- bare TiN(100) slab, reaction Mo(PhEt)2 → Mo(PhEt)* + PhEt* (Mo(PhEt)2 = bis(ethylbenzene)molybdenum) at a full inhibitor layer of trimethoxy(propyl)silane (bound by Si(nPr)(OMe)3 → SiC5H13O2* + CH3O*; 1.7 per nm²), 1.78 nm² cell: optB88-vdW//r2SCAN+rVV10 (remark: not checked against measurements; from a constrained structure, not a true saddle) transition-state energy (relative to the separated reactants) 3.92 eV, activation barrier (from the adsorbed state) 4.77 eV, shift of the transition-state energy by the inhibitor (inhibited less uninhibited surface, each at its best site) 4.08 eV